| Formula | Space group | System | Method | Remark | Vacuum work function [eV] |
|---|---|---|---|---|---|
| Co₃Si | I4/mcm, No. 140 | (1 0 1) surface plane, 4.0 Å film | PBEsol | - | 5.0 |
| SrGe | - | (001) film, about 10 Å thick, with Ba for the outermost Sr | HSE06 | doubtful: this k-mesh is coarse for a metal | 2.5 |
| Mg₃RhCu₂ | P4/mmm, No. 123 | (1 1 0) surface plane, 6.6 Å film | v2-sregTM | - | 4.1 |
| Sr₂PtZn | P2₁/m, No. 11 | (0 1 0) surface plane, 4.4 Å film | BEEF-vdW | - | 2.8 |
| NbIr₂Cu | - | (100)-cut slab, about 8 Å thick ({110} on the underlying tetragonal axes), with Ag for the outermost Cu | r2SCAN | - | 4.6 |
| ZrPd₂Au | I4/mmm, No. 139 | (1 0 0) surface plane, 4.0 Å film | SCAN+rVV10 | - | 4.7 |
| CaSc₄Zn₅ | P4/mmm, No. 123 | (1 0 1) surface plane, 6.6 Å film | r2SCAN | - | 3.4 |
| HfTiV₂Se₈ | C2/m, No. 12 | atomically thin sheet, 1 layer | rVV10 | - | 5.5 |